Simulation summary

DD-RSH-CAM gives MgNiO2 [Pmmm] (-4.5% uniaxial strain along [001], other dimensions held) a highest spin magnetic moment among all atomic sites of 1.796 Bohr magnetons.